Task: estimate the LDA result for Li₂HOCl [P4mm].
Answer: elastic stiffness constant C13 28.76 GPa, elastic stiffness constant C33 36.10 GPa, elastic stiffness constant C44 24.12 GPa and Poisson's ratio (Hill) 0.290